First-principles data

With r2SCAN+rVV10, we obtain for tetragonal (P42/nmc) ZrO2 with N on 3.12% of the anion sites and H on 3.12% of the anion sites (stress-free, Zr32O60N2H2 cell) (remark: this method missed its lab check) a mean static permittivity (at fixed strain) of 45.1, a lowest principal static permittivity (at fixed strain) of 19.7, a middle principal static permittivity (at fixed strain) of 57.2 and a highest principal static permittivity (at fixed strain) of 58.5. With r2SCAN, we obtain for tetragonal (P42/nmc) HfO2 with Si on 6.25% of the cation sites (clamped to the polar phase's (001) plane at +1% biaxial strain, in its own lowest orientation, one quasi-random Hf30Si2O64 cell) (remark: the same calculation in r2SCAN+rVV10 missed its lab check; the tetragonal cell is distorted, and is tetragonal only on average) a mean static permittivity (at fixed strain) of 23.2, a static permittivity normal to the film (at fixed strain, with its fourfold axis in the film's plane) of 26.0, a lowest principal static permittivity (at fixed strain) of 17.8, a middle principal static permittivity (at fixed strain) of 24.2 and a highest principal static permittivity (at fixed strain) of 27.6. Calculations on monoclinic (P21/c) ZrO2 with Ti on 6.25% of the cation sites (clamped to the polar phase's (111) plane at +1% biaxial strain, in its own lowest orientation, one quasi-random Zr30Ti2O64 cell) with r2SCAN+rVV10 (remark: not checked against measurements) yield a mean static permittivity (at fixed strain) of 22.9, a static permittivity normal to the film (at fixed strain, with its long axis at about 55° to the film's normal, its twofold axis at about 55° to the film's normal and the normal within its obtuse angle) of 24.5, a mean optical permittivity of 5.18, a lowest principal static permittivity (at fixed strain) of 19.4, a middle principal static permittivity (at fixed strain) of 23.9 and a highest principal static permittivity (at fixed strain) of 25.3. With LDA, we obtain for tetragonal (P42/nmc) HfO2 with Gd on 6.25% of the cation sites and compensating vacancies on 1.56% of the O sites (clamped to the polar phase's (001) plane at -2% biaxial strain, in its own lowest orientation, one quasi-random Hf30Gd2O63 cell) (remark: the same calculation in r2SCAN+rVV10 missed its lab check; functionals disagree widely) a mean static permittivity (at fixed strain) of 35.1, a static permittivity normal to the film (at fixed strain, with its fourfold axis in the film's plane) of 39.4, a lowest principal static permittivity (at fixed strain) of 22.4, a middle principal static permittivity (at fixed strain) of 36.2 and a highest principal static permittivity (at fixed strain) of 46.6. With r2SCAN+rVV10, we obtain for ZrO2:La,Gd (P21/c monoclinic), La on 3.12% and Gd on 3.12% of cation sites, compensating vacancies on 1.56% of O sites (stress-free, one quasi-random Zr30LaGdO63 cell) a mean static permittivity (at fixed strain) of 20.2, a lowest principal static permittivity (at fixed strain) of 16.8, a middle principal static permittivity (at fixed strain) of 21.4 and a highest principal static permittivity (at fixed strain) of 22.4. With r2SCAN+rVV10, we obtain for P42/nmc tetragonal ZrO2 containing 3.12% strontium and 6.25% tantalum on the metal sites (stress-free, one quasi-random Zr29Ta2SrO64 cell) (remark: this method missed its lab check) a mean static permittivity (at fixed strain) of 48.4, a lowest principal static permittivity (at fixed strain) of 20.7, a middle principal static permittivity (at fixed strain) of 55.1 and a highest principal static permittivity (at fixed strain) of 69.5. Calculations on tetragonal (P42/nmc) ZrO2 with Mg on 3.12% of the cation sites and Nb on 6.25% of the cation sites (stress-free, one quasi-random Zr29Nb2MgO64 cell) with PBEsol (remark: the same calculation in r2SCAN+rVV10 missed its lab check) yield a mean static permittivity (at fixed strain) of 55.2, a lowest principal static permittivity (at fixed strain) of 20.2, a middle principal static permittivity (at fixed strain) of 69.6 and a highest principal static permittivity (at fixed strain) of 75.6. Calculations on tetragonal (P42/nmc) ZrO2 with Li on 6.25% of the cation sites and compensating vacancies on 4.69% of the O sites (stress-free, one quasi-random Zr30Li2O61 cell) with LDA (remark: the same calculation in r2SCAN+rVV10 missed its lab check; the tetragonal cell is distorted, and is tetragonal only on average; linear only in small fields) yield a mean static permittivity (at fixed strain) of 29.9, a lowest principal static permittivity (at fixed strain) of 26.0, a middle principal static permittivity (at fixed strain) of 28.0 and a highest principal static permittivity (at fixed strain) of 35.6. Calculations on polar orthorhombic (Pca21) ZrO2 with La on 6.25% of the cation sites and compensating vacancies on 1.56% of the O sites, with the dopants filling adjacent cation planes in turn, normal to the polar phase's b axis (stress-free, Zr30La2O63 cell) with r2SCAN yield a mean static permittivity (at fixed strain) of 27.8, a static permittivity along the long axis a (at fixed strain) of 23.3, a static permittivity along b (at fixed strain) of 29.3 and a static permittivity along the polar axis c (at fixed strain) of 30.8. Calculations on polar o-HfO2 with 12.5% of the cations replaced by Er and 3.12% of the O sites left vacant as compensation (stress-free, one quasi-random Hf28Er4O62 cell) with PBEsol yield a mean static permittivity (at fixed strain) of 23.5, a static permittivity along the long axis a (at fixed strain) of 20.3, a static permittivity along b (at fixed strain) of 23.8 and a static permittivity along the polar axis c (at fixed strain) of 26.5. Calculations on polar o-Hf0.5Zr0.5O2 with 6.25% of the cations replaced by Sc and 1.56% of the O sites left vacant as compensation ((111) film at +1% biaxial strain, one quasi-random Hf15Zr15Sc2O63 cell) with LDA (remark: not checked against measurements) yield a mean static permittivity (at fixed strain) of 23.7, a static permittivity normal to the film (at fixed strain) of 22.9, a mean optical permittivity of 5.28, a static permittivity along the long axis a (at fixed strain) of 20.5, a static permittivity along b (at fixed strain) of 25.3 and a static permittivity along the polar axis c (at fixed strain) of 25.2. Calculations on monoclinic P21/c HfO2 doped with 37.5% Sn on the cation sites (stress-free, one quasi-random Hf20Sn12O64 cell) with LDA (remark: the monoclinic phase is strongly distorted) yield a mean static permittivity (at fixed strain) of 19.2, a lowest principal static permittivity (at fixed strain) of 14.2, a middle principal static permittivity (at fixed strain) of 18.6 and a highest principal static permittivity (at fixed strain) of 24.8. With PBEsol, we obtain for perovskite-phase SrTiO3 ((111) film at -1% biaxial strain, space group P1, pseudocubic axes a ≤ b ≤ c, single domain at 0 K and fixed strain) (remark: the same calculation in r2SCAN+rVV10 missed its lab check; a very soft mode makes the permittivity uncertain normal to the film; functionals disagree over twofold along one direction; functionals disagree on whether it's polar; the soft mode is very sensitive to the pseudopotentials; the cell is polar, so this may be a frozen ferroelectric's response; its symmetry isn't settled; omits the quantum motion that keeps real SrTiO3 non-polar) a mean static permittivity of 660, a static permittivity normal to the film of 720, a static permittivity along a of 465, a static permittivity along b of 510 and a static permittivity along c of 1010. With PBEsol, we obtain for tetragonal HfO2 in P42/nmc with La at 6.25% and Gd at 6.25% of the cation sites and O vacancies at 3.12% of the O sites for charge neutrality (stress-free, one quasi-random Hf28La2Gd2O62 cell) (remark: the same calculation in r2SCAN+rVV10 missed its lab check; the tetragonal cell is distorted, and is tetragonal only on average) a mean static permittivity (at fixed strain) of 35.3, a lowest principal static permittivity (at fixed strain) of 24.8, a middle principal static permittivity (at fixed strain) of 39.3 and a highest principal static permittivity (at fixed strain) of 41.9. Calculations on P42/nmc tetragonal HfO2 containing 12.5% aluminum and 12.5% tantalum on the metal sites (stress-free, one quasi-random Hf24Al4Ta4O64 cell) with HSE06 (remark: the same calculation in r2SCAN+rVV10 missed its lab check; the tetragonal cell is distorted, and is tetragonal only on average) yield a mean static permittivity (at fixed strain) of 23.5, a lowest principal static permittivity (at fixed strain) of 16.0, a middle principal static permittivity (at fixed strain) of 21.7 and a highest principal static permittivity (at fixed strain) of 32.8. With HSE06, we obtain for tetragonal (P42/nmc) ZrO2 with Yb on 18.8% of the cation sites and compensating vacancies on 4.69% of the O sites (stress-free, one quasi-random Zr26Yb6O61 cell) (remark: the same calculation in r2SCAN+rVV10 missed its lab check; the tetragonal cell is distorted, and is tetragonal only on average; nearer to cubic than to tetragonal) a mean static permittivity (at fixed strain) of 29.2, a lowest principal static permittivity (at fixed strain) of 27.1, a middle principal static permittivity (at fixed strain) of 29.1 and a highest principal static permittivity (at fixed strain) of 31.5. Calculations on P42/nmc-phase ZrO2 with 3.12% Ge cation substitution and uncompensated vacancies on 3.12% of the O sites (stress-free, one quasi-random Zr31GeO62 cell) with HSE06 (remark: the same calculation in r2SCAN+rVV10 missed its lab check) yield a mean static permittivity (at fixed strain) of 46.7, a lowest principal static permittivity (at fixed strain) of 20.3, a middle principal static permittivity (at fixed strain) of 57.2 and a highest principal static permittivity (at fixed strain) of 62.5. With r2SCAN, we obtain for tetragonal (P42/nmc) Hf0.5Zr0.5O2 with B on 6.25% of the cation sites and compensating vacancies on 1.56% of the O sites (stress-free, one quasi-random Hf15Zr15B2O63 cell) (remark: the same calculation in r2SCAN+rVV10 missed its lab check; the tetragonal cell is distorted, and is tetragonal only on average) a mean static permittivity (at fixed strain) of 28.3, a lowest principal static permittivity (at fixed strain) of 24.1, a middle principal static permittivity (at fixed strain) of 28.4 and a highest principal static permittivity (at fixed strain) of 32.4. With LDA, we obtain for perovskite SrTiO3 with 2 Sn for Ti in 8 formula units (one quasi-random cell, stress-free, space group Cmc21, pseudocubic axes a ≤ b ≤ c, single domain at 0 K and fixed strain) (remark: the same calculation in r2SCAN+rVV10 missed its lab check; functionals disagree over twofold along one direction; the cell is polar, so this may be a frozen ferroelectric's response; omits the quantum motion that keeps real SrTiO3 non-polar) a mean static permittivity of 168, a static permittivity along a of 95.3, a static permittivity along b of 205 and a static permittivity along c of 205. Calculations on tetragonal (P42/nmc) ZrO2 with Ce on 37.5% of the cation sites (stress-free, one quasi-random Zr20Ce12O64 cell) with r2SCAN+rVV10 (remark: this method missed its lab check) yield a mean static permittivity (at fixed strain) of 45.4, a lowest principal static permittivity (at fixed strain) of 26.9, a middle principal static permittivity (at fixed strain) of 47.3 and a highest principal static permittivity (at fixed strain) of 62.0. With PBEsol, we obtain for HfO2:Al (12.5 cat%) in the monoclinic P21/c phase with compensating V_O on 3.12% of sites (clamped to the polar phase's (111) plane at +2% biaxial strain, in its own lowest orientation, one quasi-random Hf28Al4O62 cell) (remark: not checked against measurements; the monoclinic phase is strongly distorted) a mean static permittivity (at fixed strain) of 24.3, a static permittivity normal to the film (at fixed strain, with its long axis at about 55° to the film's normal, its twofold axis at about 55° to the film's normal and the normal within its acute angle) of 19.3, a mean optical permittivity of 4.68, a lowest principal static permittivity (at fixed strain) of 17.0, a middle principal static permittivity (at fixed strain) of 22.7 and a highest principal static permittivity (at fixed strain) of 33.2. Calculations on Al-Nb co-doped m-HfO2 (P21/c), 12.5 cat% Al and 12.5 cat% Nb (stress-free, one quasi-random Hf24Al4Nb4O64 cell) with PBEsol yield a mean static permittivity (at fixed strain) of 20.1, a lowest principal static permittivity (at fixed strain) of 16.6, a middle principal static permittivity (at fixed strain) of 20.9 and a highest principal static permittivity (at fixed strain) of 22.8. With PBEsol, we obtain for tetragonal (P42/nmc) HfO2 with Y on 6.25% of the cation sites and Nb on 6.25% of the cation sites (clamped to the polar phase's (001) plane at 0% biaxial strain, in its own lowest orientation, one quasi-random Hf28Y2Nb2O64 cell) (remark: the same calculation in r2SCAN+rVV10 missed its lab check; the tetragonal cell is distorted, and is tetragonal only on average) a mean static permittivity (at fixed strain) of 51.3, a static permittivity normal to the film (at fixed strain, with its fourfold axis in the film's plane) of 61.3, a lowest principal static permittivity (at fixed strain) of 19.6, a middle principal static permittivity (at fixed strain) of 54.8 and a highest principal static permittivity (at fixed strain) of 79.4. With r2SCAN+rVV10, we obtain for tetragonal (P42/nmc) ZrO2 doped with V on 12.5% of the cation sites and charge-compensating vacancies on 3.12% of the cation sites (stress-free, one quasi-random Zr27V4O64 cell) (remark: this method missed its lab check; the tetragonal cell is distorted, and is tetragonal only on average) a mean static permittivity (at fixed strain) of 30.3, a lowest principal static permittivity (at fixed strain) of 21.0, a middle principal static permittivity (at fixed strain) of 32.7 and a highest principal static permittivity (at fixed strain) of 37.3.